Calculated properties

At the DFT (r2SCAN) level, Ta$_7$Nb$_2$Rh$_2$ (P$\bar{1}$) shows a Bader partial charge averaged over Ta sites of 0.31 e, a Bader partial charge averaged over Nb sites of 0.27 e and a Bader partial charge averaged over Rh sites of -1.37 e.
At the DFT (r2SCAN) level, Nb$_2$Fe$_2$BiSb (Pm) shows a Bader partial charge averaged over Nb sites of 1.04 e, a Bader partial charge averaged over Fe sites of -0.66 e, a Bader partial charge averaged over Bi sites of -0.37 e and a Bader partial charge averaged over Sb sites of -0.39 e.
At the r²SCAN+rVV10 level, Tl2Pb3PaSe6 (C2/m) shows a Bader partial charge averaged over Tl sites of 0.52 e, a Bader partial charge averaged over Pb sites of 0.96 e, a Bader partial charge averaged over Pa sites of 2.06 e and a Bader partial charge averaged over Se sites of -1.00 e.
According to DFT (r2SCAN), Ca4Al3Sn (Pmm2) has a Bader partial charge averaged over Ca sites of 1.35 e, a Bader partial charge averaged over Al sites of -1.08 e and a Bader partial charge averaged over Sn sites of -2.14 e.